Computed values

a Ba<sub>2</sub>CrNbO<sub>6</sub>(10-12) slab in P6<sub>3</sub>/mmc (outermost layer a half layer of O, subsurface Nb) was studied in r2SCAN+U, where its surface energy σ equals 1.51 J/m².
Within r2SCAN, a SrV<sub>3</sub>O<sub>9</sub>(010) slab in C222<sub>1</sub> (outermost layer 2 O, subsurface 2 V) is found to have a surface energy σ of 0.18 J/m².
Within r2SCAN, a Zr<sub>5</sub>Sb<sub>3</sub>P(10-10) slab in P6<sub>3</sub>/mcm (outermost layer Sb, subsurface Zr) is found to have a surface energy σ of 1.21 J/m².
an Au<sub>3</sub>Sn<sub>2</sub>Sb<sub>2</sub>(20-1) slab in C2/m (outermost layer a half layer of Au, subsurface AuSb) was studied in r2SCAN+rVV10, where its surface energy σ equals 0.70 J/m².
a LaAg<sub>2</sub>(001) slab in Imma (outermost layer 2 Ag, subsurface La) was studied in r2SCAN, where its surface energy σ equals 1.01 J/m².
a LaYPd<sub>2</sub>As<sub>2</sub>(0001) slab in P-3m1 (outermost layer a half layer of La, subsurface As) was studied in r2SCAN, where its surface energy σ equals 1.33 J/m².
a monoclinic AlNbO<sub>4</sub>(010) slab in C2/m (outermost layer AlNbO<sub>4</sub>, subsurface AlNbO<sub>4</sub>) was studied in r2SCAN, where its surface energy σ equals 0.86 J/m².
a Co<sub>6</sub>GaAl<sub>5</sub>(021) slab in Cmmm (outermost layer a half layer of Ga, subsurface Co) was studied in r2SCAN, where its surface energy σ equals 2.64 J/m².
Within r2SCAN, the (111) surface of Ba2ZnWO6 in Fm-3m (ending in half a plane of Zn over BaO3) is found to have a surface energy σ of 0.96 J/m².
a tetragonal BaZn<sub>2</sub>As<sub>2</sub>(101) slab (outermost layer As, subsurface Zn) was studied in r2SCAN, where its surface energy σ equals 0.63 J/m².
Within r2SCAN, the (001) surface of NdMnGeH in P4/nmm (ending in half a plane of H over Nd) is found to have a surface energy σ of 1.28 J/m².
The (010) surface of orpiment (As2S3) in P21/c (ending in S over S and As) was studied in r2SCAN+rVV10, where its surface energy σ equals 0.17 J/m².
The (11-1) surface of ZrTiO4 in P2/c (ending in 2 O over O) was studied in r2SCAN, where its surface energy σ equals 1.02 J/m².
a Ba<sub>4</sub>Ga<sub>2</sub>O<sub>7</sub>(010) slab in P2<sub>1</sub>/c (outermost layer Ba, subsurface Ba<sub>2</sub>O) was studied in r2SCAN, where its surface energy σ equals 0.74 J/m².
a Mn<sub>3</sub>Al<sub>10</sub>(10-10) slab in P6<sub>3</sub>/mmc (outermost layer 2 Al, subsurface 2 Al and Mn) was studied in r2SCAN, where its surface energy σ equals 1.37 J/m².
Within r2SCAN+rVV10, a Bi<sub>3</sub>In<sub>3</sub>S<sub>8</sub>(01-12) slab in R-3m (outermost layer a half layer of Bi<sub>2</sub>S<sub>2</sub>, subsurface S) is found to have a surface energy σ of 0.31 J/m².
Within r2SCAN+U, a TiVF<sub>6</sub>(210) slab in Fm-3m (outermost layer F (out of TiVF<sub>4</sub>), subsurface a half layer of F, TiVF<sub>3</sub> (out of TiVF<sub>4</sub>) and 2 F) is found to have a surface energy σ of 0.72 J/m².
a MgTiZn<sub>2</sub>(111) slab in P4/mmm (outermost layer MgTiZn<sub>2</sub>, subsurface MgTiZn<sub>2</sub>) was studied in r2SCAN, where its surface energy σ equals 1.37 J/m².
Within r2SCAN, the (110) face of Ba<sub>5</sub>Ru<sub>2</sub>O<sub>9</sub>(O<sub>2</sub>) in C2/c (outermost layer Ba (out of Ba<sub>3</sub>Ru<sub>2</sub>), subsurface O, a half layer of O, 2 O, Ba<sub>2</sub>Ru<sub>2</sub> (out of Ba<sub>3</sub>Ru<sub>2</sub>) and 2 O) is found to have a surface energy σ of 0.78 J/m².
a tetragonal WO<sub>3</sub>(102) slab in P4/ncc (outermost layer O, subsurface O and W) was studied in r2SCAN, where its surface energy σ equals 0.52 J/m².
a wurtzite CdTe(21-30) slab (outermost layer CdTe, subsurface CdTe) was studied in r2SCAN+rVV10, where its surface energy σ equals 0.34 J/m².
Within r2SCAN, a BiMg<sub>2</sub>VO<sub>6</sub>(301) slab in Pnma (outermost layer a half layer of O, subsurface a half layer of O and Mg) is found to have a surface energy σ of 0.77 J/m².
Within r2SCAN+U, triclinic WCoSr2O6 (001) in P-1 (terminated by half a plane of Co over O) is found to have a surface energy σ of 1.19 J/m².
Within r2SCAN, a Ba<sub>2</sub>Ag(PO<sub>4</sub>)<sub>2</sub>(001) slab in C2/m (outermost layer O, subsurface O and Ba) is found to have a surface energy σ of 0.37 J/m².
Within r2SCAN+rVV10, a C<sub>12</sub>H<sub>12</sub>CdI<sub>2</sub>N<sub>6</sub>(010) slab in P-1 (outermost layer H, subsurface C and NH<sub>2</sub>) is found to have a surface energy σ of 0.13 J/m².
The (001) surface of IrGe2 in C2/m (ending in Ge over Ir) was studied in r2SCAN, where its surface energy σ equals 1.24 J/m².
Within r2SCAN, a BaLaCuS<sub>3</sub>(101) slab in Pnma (outermost layer S, subsurface S) is found to have a surface energy σ of 0.60 J/m².
Within r2SCAN, the (110) surface of MgNb2O4 in Pbcm (ending in 2 Nb over 3 O) is found to have a surface energy σ of 1.81 J/m².
Within r2SCAN, a TaW<sub>7</sub>(001) slab in P4/mmm (outermost layer a half layer of TaW, subsurface 2 W) is found to have a surface energy σ of 4.25 J/m².
Within r2SCAN+rVV10, the (001) surface of Cu2ZnSnTe2Se2 in C2 (ending in half a plane of Zn over Te) is found to have a surface energy σ of 0.59 J/m².
Within r2SCAN, the (100) surface of LaMnSiN in P4/nmm (ending in LaMnSiN over LaMnSiN) is found to have a surface energy σ of 1.57 J/m².
Within r2SCAN+rVV10, the (001) surface of CsSmZnTe3 in Cmcm (ending in half a plane of CsZnTe over Te) is found to have a surface energy σ of 0.48 J/m².